1. Ga2AlAs3 (Cm): MACE-MPA-0 (machine-learned potential) formation energy from the elements -0.40 eV/atom
2. ScGaN2 (P3m1), at 3 GPa: mBJ (remark: doubtful) reciprocal of the direction-averaged inverse hole effective mass 2.518 m0
3. Ti2GeAs3 (P-4m2): DFT-r2SCAN density of states within about 0.2 eV of the Fermi energy 0.332 states/eV per atom
4. Zr6IrSb2 (P-62m), -1.2% biaxial strain parallel to (0001): DFT-r2SCAN cell volume per atom 21.6 Å³ per atom
5. Pd2Pt2Al (I4/mmm), in the unit cell of Pd2Au2Al: DFT-r2SCAN density of states within about 0.2 eV of the Fermi energy 1.042 states/eV per atom
6. Ca2GeO4 (Ama2), in the unit cell of Sr2GeO4: PBEsol+D3(BJ) calculated min. direct gap 2.986 eV
7. HfTiTa2Si4 (Pmmm): MACE-MPA-0 (machine-learned potential) formation energy from the elements -0.34 eV/atom
8. Hg4SSe3 (P3m1): PET-OMat-S (machine-learned potential) compression modulus 43 GPa
9. Ti6Fe2Co3Ir (I4mm), -1.5% biaxial strain parallel to (110): DFT-PBEsol out-of-plane strain normal to (110) 1.796 %
10. LiCo2IO6 (R3), -0.75% biaxial strain parallel to (10-10): DFT-HSE06 (remark: doubtful: the k-points may have missed a band edge, or a crossing of bands) calculated electronic band gap 2.15 eV
11. LiF2H (R-3m): DFT (LDA) reciprocal of the direction-averaged inverse hole effective mass 3.517 m0
12. Au5Cu3 (P4/mmm): MACE-MPA-0 (machine-learned potential) lowest zone-center optical phonon frequency (negative if imaginary) 32.63 1/cm